| Crystal | Case | Method | Remark | Result |
|---|---|---|---|---|
| Ge(111), with one H on each top Ge atom | reaction Ge-H* + SiH3(NiPr2) → Ge-SiH3* + HNiPr2 (ligand exchange on a hydrogen-ended surface), 1.25 nm² supercell | r2SCAN+rVV10 | not checked against measurements; a lower path may exist | activation barrier (from the adsorbed state) 0.67 eV; transition-state energy (relative to the separated reactants) 0.25 eV; reverse barrier (from the adsorbed products) 0.53 eV; overall barrier (largest rise from any state to a later one, desorption included) 0.67 eV |
| a-SiO2 surface at a coverage of 4.1 F nm⁻² | etch step (*O)3SiF + FNO(g) → (*O)2SiF2 + *ONO (FNO breaking the Si-O back bond), at the Si atom initially bonded to one F (1.56 Å) and three O (1.61, 1.62, 1.64 Å), 1.64 Å bond cleaved, 1.45 nm² surface cell | HSE06-D3(BJ)//r2SCAN+rVV10 | r2SCAN+rVV10 missed its lab check on barriers; a lower path may exist; one patch of a glass that a learned potential made; one site of one small amorphous model; the surface is metastable, as it has a lower form | activation barrier (from the adsorbed state) 0.75 eV; transition-state energy (relative to the separated reactants) 0.53 eV; reverse barrier 1.82 eV; overall barrier (largest rise from any state to a later one) 0.75 eV |
| H-terminated Si(110) (one H per surface Si atom) | etch step (*Si)Si(OH)3 + H2O(g) → *SiH + Si(OH)4(g) (H2O breaking the last Si-Si back bond; once the site has reacted with 2 H2O), cell area 1.25 nm² | rev-vdW-DF2//r2SCAN+rVV10 | r2SCAN+rVV10 missed its lab check on barriers | activation barrier (from the adsorbed state) 1.15 eV; transition-state energy (relative to the separated reactants) 0.68 eV |